Computed values

Q: What does r2SCAN+rVV10 give for a shorted capacitor of wurtzite GaN (0001) between Zr(0001) electrodes (8 cation planes thick, hcp Zr strained to fit the film, single domain) (remark: not checked against measurements; an electrode reconstructed; an interface reacted)?
A: The Ez in the film (+z along the out-of-plane polarization) is 7.3 MV/cm.

Task: estimate the r2SCAN+rVV10 result for anatase TiO2:P,N (1 P replacing Ti, 1 N replacing O, 8-formula-unit cell) (lowest-energy configuration found, zero stress) (remark: this method missed its lab check; these methods wrongly put other TiO2 phases below rutile).
Answer: ΔE vs. rutile -36.3 meV per formula unit

Task: estimate the PBEsol result for the I-covered Cu(111) surface at θ = 0.25 ML (remark: the added element's arrangement is assumed).
Answer: vacuum work function 4.62 eV

Task: estimate the r2SCAN+rVV10 result for AlHMe2 adsorbed on bare CoSi2(111), ending in a Si-Co-Si trilayer (coverage 0.91 per nm², intact) (remark: at best metastable, as a reacted form is lower in r2SCAN+rVV10).
Answer: adsorbate charge state from Bader charge analysis (net charge, electron gain negative) -0.03 e and adsorbate-induced work function change 0.09 eV